Computed values

r2SCAN+rVV10 run on FeGa2S5 (P21) finished: net magnetic moment μ = 0.00 μ_B/atom